Calculated properties

With r²SCAN+rVV10, we obtain for NaSnBr3 (space group Cmc21) a computed energy gap of 2.57 eV.